H:Si(001)-2×1, band of the antisymmetric B-H stretch of BH2 bonded to two Ge (one mode per cell) at the reacting site after the step BH3(g) + H* → BH2* + H2(g) (at a surface Ge atom next to Ge), 2.4 nm² cell; PBEsol (remark: the product may have lower forms); harmonic wavenumber: 2537 cm-1
clean GaN(10-10), band of the antisymmetric Ga-N stretch of NH bonded to three Ga (mixed with the skeletal bend at NH bonded to three Ga; 2 modes per cell) at the reacting site after the step H2O(g) → OH* + H* (at two bonded surface atoms (bare Ga and bare N)), 1.3 nm² cell; rev-vdW-DF2 (remark: the product may have lower forms; less sure, as it couples to atoms that were held); harmonic wavenumber (intensity-weighted mean): 572 cm-1
otherwise H-saturated Ge(110) surface, band of the rock of GeH3 bonded to Ge (2 modes per cell) at the reacting site before the step GeH3* → GeH* + H2(g) (at two bonded surface atoms (Ge-GeH3 and Ge-H)), 1.4 nm² cell; r²SCAN+rVV10; harmonic wavenumber (intensity-weighted mean): 453 cm-1; harmonic wavenumber with D in place of H: 332 cm-1
4H-CSi, H_i–B_Si, 4H polytype, charge 0, C3v symmetry, local vibrational mode: the highest of 3, mainly a stretch of C-H; HSE06 at r²SCAN's lattice; harmonic wavenumber (96-site cell, one k-point): 3148 cm-1